Sn segregated at the Σ5 (210)[001] symmetric tilt grain boundary in bcc Mo, replacing the most tightly squeezed molybdenum atom, one solute atom for every 0.89 nm² | r2SCAN (remark: this method missed its lab check) | E_seg relative to a substitutional site in bulk Mo (negative if bound) -0.11 eV
HfN in Fm-3m, O trapped at a vacancy of N, O next to 6 Hf | RPBE on rescaled r2SCAN geometries (remark: not checked against measurements) | ZPE-uncorrected E_bind(O_i–vacancy) with attraction taken as positive 3.24 eV | zero-point-corrected vacancy binding energy E_bind of interstitial O (ZPE from r2SCAN, positive when binding is favorable) 3.30 eV
gaseous RuO2H2, name: dihydridodioxoruthenium | ωB97X-D3(BJ) | stockholder (Hirshfeld) charge on Ru 0.65 e | Hirshfeld net atomic charge on each oxygen -0.29 e | Hirshfeld net atomic charge on each hydrogen -0.03 e
a-InGaZnO4 cooled at a rate of 270 × 10¹² K/s, O atom (neighbours Ga at 1.86 Å (which has 4 O), In at 2.16 Å (5 O), Zn at 2.18 Å (4 O), In at 2.18 Å (4 O); 2.62 Å from the defect) at an O vacancy holding one H (charge +1; as H on metal; the missing O was bonded to 2 In and 1 Zn; nearest metals Zn at 1.9 Å, In at 2.1 Å, In at 2.3 Å, Ga at 3.2 Å and Ga at 3.3 Å) | LAK on r2SCAN geometries (remark: such values missed their lab check; a learned potential made the glass) | C_Q(¹⁷O) 2.81 MHz | η_Q 0.53
reaction AlH2(SH)(g) + e⁻ → AlH(SH)⁺(g) + H(g) + 2e⁻ | CCSD(T)//ωB97X-D3(BJ) (remark: not checked against measurements) | thermochemical reaction threshold ΔE(0 K) 10.70 eV
a 3-atom Ag cluster on bare β-Si3N4(0001), lowest flat-lying form | r2SCAN+rVV10 (remark: the surface is metastable, as it has a lower form; the flat form isn't level) | shortest Ag-Ag distance in the cluster 2.80 Å | d_min(N_surf) 2.26 Å | net Bader charge of the cluster 0.73 e | net Hirshfeld spin moment of the cluster 0.3 μB | metal–support adhesion energy of the whole cluster, with the free cluster held in its adsorbed shape (positive if bound) 5.88 eV
Mo substituting for Cu at the (101)[010] symmetric tilt grain boundary in θ-CuAl2, 1.08 solute atoms per nm² | LAK + Landauer transport (remark: the same calculation in r2SCAN missed its lab check on pure metals' clean boundaries; a lower structure of the clean boundary exists; may not be converged) | ΔRA relative to the clean boundary 0.297 fΩ m² | resistance-area product 0.974 fΩ m² | ⟨R⟩, average electron reflection probability 48.3 % | Landauer conductance per unit cross-sectional area 0.4955 ×10¹⁵ S/m²
clean (111) facet of Cu2O, ordered monolayer of the phosphonic acid C12H11O3P (R-PO(OH)2 → RPO3H* + H*, R = biphenyl-4-yl, H* on a surface anion), 3.23 molecules/nm², 1 per cell | r2SCAN+rVV10 on rev-vdW-DF2 geometries (remark: this kind of calculation missed its lab check; such changes were mostly too negative; a non-stoichiometric surface may be more stable; includes a rearrangement of the surface) | WF shift vs. uncoated substrate (flat-band vacuum-level step) -0.91 eV
amorphous 3:1:2 indium-gallium-zinc oxide, O atom (bonded to 1 In and 3 Zn; 3.39 Å from the defect) at an O vacancy holding one H (charge +1; as H on metal; the missing O was bonded to 1 In, 1 Ga and 2 Zn; nearest metals Zn at 2.0 Å, Zn at 2.0 Å, In at 2.5 Å, Ga at 2.9 Å and Ga at 3.2 Å) | HSE06 on r2SCAN geometries (remark: such values missed their lab check; a learned potential made the glass) | C_Q(¹⁷O) 2.33 MHz
transition state for gas-phase oxidative addition of CH3OH to Ni(CO)3 to give NiH(CH3O)(CO)3, on the singlet surface | ωB97X-D3(BJ) | abs(ν_imag) 540 cm^-1 | net charge of the first reactant fragment from Hirshfeld population analysis 0.25 e
V_Al–O_N complex at the 180° (10-10) domain wall in wurtzite AlN, zigzag inversion domain boundary IDB*, charge state -2, defect at fractional coordinates (0.333, 0.667, 0) and (0.333, 0.667, -0.5) of the non-polar parent cell, one defect per 93 Å² of wall | PBEsol on r2SCAN+rVV10 geometries (remark: not checked against measurements; the defect partly reverses its neighbours; uncorrected for its images' field, which can attract the wall) | defect–wall interaction energy, with attraction counted as positive 0.132 eV | defect energy offset between the two domains, magnitude 0.831 eV
clean (0001) surface of ruthenium, C atom (in C9H9O3Ru; bonded to 3 C and Ru) of the adsorbed product of the step Ru(dmbd)(CO)3 → C9H9O3Ru* + H* (Ru(dmbd)(CO)3 dissociates at a C-H bond of one of the diene's methyls; dmbd = 2,3-dimethylbutadiene), coverage 0.99 × 10¹⁴ cm⁻² | RPBE ΔSCF on r2SCAN+rVV10 geometries (remark: its lab check passed, but had no case like this; the product may have lower forms) | C 1s binding energy (referenced to the Fermi level, calibrated to one measured line) 285.33 eV
bixbyite In2O3, zinc replacing indium complexed with an interstitial hydrogen atom, charge +1, spin 1/2, on the In site with 6 O at a mean 2.19 Å, about C1 symmetry, nucleus: In with 6 O at 2.12 to 2.27 Å, 2.27 Å from the atom with the most spin | HSE06 (remark: the isotropic part lacks core polarization) | ¹¹⁵In isotropic hyperfine constant -51.1 MHz | anisotropic ¹¹⁵In hyperfine interaction constant b (A∥ = a + 2b) -2.15 MHz
borophosphosilicate glass with three B and two P to 14 Si (modelled as Si28B6P4O75), one triplet O2 molecule, at one cell's lowest site, centred 2.84 Å from the nearest atom of the undisturbed glass, closest contact O to O 2.87 Å | r2SCAN on r2SCAN+rVV10 geometries (remark: not checked against measurements; the glass is a bond-switching model; the search can miss sites where the gas takes an electron or reacts) | solution energy (relative to the free gas, negative if bound) -0.03 eV
N on O's site in amorphous Ga2O3, mean over sites | HSE06 (remark: a learned potential made the glass; not checked against measurements, and a related check on crystals missed; a single hole may be bound too weakly) | effective U parameter (correlation energy) 0.06 eV
gas-phase reaction Ti(C5Me5)(OMe)3 + H2O → Ti(OH)(OMe)3 + C5Me5H | transition-state theory on PBE0-D3(BJ) (remark: not checked against measurements; the barrier from the reactants' complex may be much higher) | log10 of the effective first-order rate constant in s⁻¹ for 100 Pa of coreactant at 200 °C -9.6 | log10 of the effective first-order rate constant in s⁻¹ for 100 Pa of coreactant at 300 °C -7.5 | log10 of the effective first-order rate constant in s⁻¹ for 100 Pa of coreactant at 400 °C -6.1